Calculated properties

Cu3Au-type Ni3Pt; DFT-PBE; mean atomic volume 12.2 A^3/atom